Formula & Space group & System & experiment & Theory & Result \\
\hline
SnPdPt6 & #123 & - & - & r2SCAN meta-GGA & unit-cell edge length a 3.995 Å; unit-cell parameter c 7.875 Å \\
VMg2O4 & #227 & substitutional Mn impurity at the vanadium site, 1 in 4 & - & DFT (PBEsol) & unit-cell edge length a 8.356 Å; mean dopant-site bond length (CN = 4) 1.941 Å; relative variation of the volume per atom 1.028 % \\
Mo3WC4 & #31 & - & - & r2SCAN meta-GGA & unit-cell edge length a 2.911 Å; lattice parameter b 11.29 Å; unit-cell parameter c 5.043 Å \\
α-Ti2O3 & - & substitutional Cu impurity at the Ti site, 1 in 16 & - & r2SCAN meta-GGA & unit-cell edge length a 5.081 Å; unit-cell parameter c 13.82 Å; mean dopant-site bond length (CN = 6) 2.233 Å; relative variation of the volume per atom -0.105 % \\
Al2GaPSb2 & #156 & substitutional S impurity at the P site (next to 3 Al and 1 Ga), 1 in 6 & - & r2SCAN meta-GGA & unit-cell edge length a 4.208 Å; unit-cell parameter c 20.50 Å; mean dopant-site bond length (CN = 4) 2.562 Å; relative variation of the volume per atom 0.375 % \\
NiFe2Te2 & - & two-dimensional crystal & - & DFT (PBEsol) & unit-cell edge length a 4.551 Å; lattice parameter b 5.937 Å; thickness between the outermost atoms 3.730 Å \\
Ag2VAsO6 & P-1 & Cd substituting for Ag (3-fold site), 1 in 8 & - & DFT (PBEsol) & unit-cell edge length a 6.220 Å; lattice parameter b 6.450 Å; unit-cell parameter c 7.234 Å; mean dopant-site bond length (CN = 2) 2.194 Å; relative variation of the volume per atom -0.307 % \\
AlMoNbTi & #99 & - & - & r2SCAN meta-GGA & unit-cell edge length a 3.269 Å; unit-cell parameter c 6.141 Å \\
Al2NP & #160 & substitutional C impurity at the N site, 1 in 7 & - & r²SCAN+D3(BJ) & unit-cell edge length a 3.411 Å; unit-cell parameter c 17.59 Å; mean dopant-site bond length (CN = 4) 1.998 Å; relative variation of the volume per atom -0.185 % \\
Al3Ga2N4P & #119 & substitutional As impurity at the N site (next to 4 Al), 12.5% As & - & r2SCAN meta-GGA & unit-cell edge length a 3.387 Å; unit-cell parameter c 23.13 Å; mean dopant-site bond length (CN = 4) 2.283 Å; relative variation of the volume per atom 8.642 % \\
Ni7Fe5Mn2 & #123 & substitutional Co impurity at the Ni site (site 1 of 4), 7.14% Co & - & DFT (PBEsol) & unit-cell edge length a 2.451 Å; unit-cell parameter c 24.77 Å; mean dopant-site bond length (CN = 12) 2.448 Å; relative variation of the volume per atom -0.530 % \\
zircon-type LuVO4 & I41/amd & Ag substituting for V, 16.7% Ag & - & HSE06 hybrid DFT & unit-cell edge length a 7.038 Å; unit-cell parameter c 6.311 Å; mean dopant-site bond length (CN = 4) 1.886 Å; relative variation of the volume per atom 1.708 % \\
rutile-type IrO2 & - & substitutional Li impurity at the Ir site, 1 in 8 & - & r2SCAN meta-GGA & unit-cell edge length a 4.481 Å; unit-cell parameter c 3.132 Å; mean dopant-site bond length (CN = 6) 2.010 Å; relative variation of the volume per atom -1.241 % \\
Zr5Co2Ga & I4/mcm & Zn substituting for Ga, 1 in 4 & - & r2SCAN meta-GGA & unit-cell edge length a 7.194 Å; unit-cell parameter c 11.60 Å; mean dopant-site bond length (CN = 10) 2.974 Å; relative variation of the volume per atom -0.168 % \\
NiLaSb & #194 & substitutional Bi impurity at the Sb site, 1 in 8 & - & r2SCAN meta-GGA & unit-cell edge length a 4.413 Å; unit-cell parameter c 8.531 Å; mean dopant-site bond length (CN = 3) 2.617 Å; relative variation of the volume per atom 0.655 % \\
AlTi3 & #194 & - & a = 5.798, c = 4.641 Å (D0_19, powder, 25.5 at.% Al, X-ray diffraction) & r2SCAN meta-GGA & unit-cell edge length a 5.749 Å; unit-cell parameter c 4.629 Å \\
Al2Ga4P3Sb3 & #8 & substitutional In impurity at the Al site (next to 2 P and 2 Sb), 1 in 6 & - & r2SCAN meta-GGA & unit-cell edge length a 13.59 Å; lattice parameter b 4.118 Å; unit-cell parameter c 11.69 Å; mean dopant-site bond length (CN = 4) 2.684 Å; relative variation of the volume per atom 1.117 % \\
HgCd2S3 & #1 & substitutional Cu impurity at the Cd site (site 2 of 3), 1 in 12 & - & r2SCAN meta-GGA & unit-cell edge length a 5.848 Å; lattice parameter b 7.172 Å; unit-cell parameter c 8.282 Å; mean dopant-site bond length (CN = 4) 2.307 Å; relative variation of the volume per atom -2.079 % \\
Al2CuIr & #67 & substitutional Sb impurity at the Ir site, 1 in 8 & - & r2SCAN meta-GGA & unit-cell edge length a 5.216 Å; lattice parameter b 7.908 Å; unit-cell parameter c 5.353 Å; mean dopant-site bond length (CN = 14) 2.909 Å; relative variation of the volume per atom 3.809 % \\
ScTeSe & #63 & - & - & r2SCAN meta-GGA & unit-cell edge length a 4.035 Å; lattice parameter b 14.69 Å; unit-cell parameter c 5.487 Å; crystal density 5.138 g cm⁻³; mean nearest-neighbour distance 2.782 Å; shortest interatomic distance 2.712 Å \\
Ni7Zr4Ge6 & #229 & substitutional Sb impurity at the Ge site, 1 in 12 & - & r2SCAN meta-GGA & unit-cell edge length a 7.933 Å; mean dopant-site bond length (CN = 5) 2.579 Å; relative variation of the volume per atom 1.454 % \\
zinc blende InAs & #216 & substitutional Ag impurity at the In site, 1 in 16 & - & r2SCAN meta-GGA & unit-cell edge length a 6.089 Å; mean dopant-site bond length (CN = 4) 2.549 Å; relative variation of the volume per atom -0.875 % \\
Al3Cu2Ba & #63 & substitutional Ni impurity at the Cu site, 1 in 8 & - & r2SCAN meta-GGA & unit-cell edge length a 10.90 Å; lattice parameter b 8.037 Å; unit-cell parameter c 5.185 Å; mean dopant-site bond length (CN = 8) 2.516 Å; relative variation of the volume per atom -0.730 % \\
Sn2ZrO6 & #162 & substitutional Hf impurity at the Zr site, 1 in 6 & - & r2SCAN meta-GGA & unit-cell edge length a 5.265 Å; unit-cell parameter c 4.574 Å; mean dopant-site bond length (CN = 6) 2.117 Å; relative variation of the volume per atom -0.184 % \\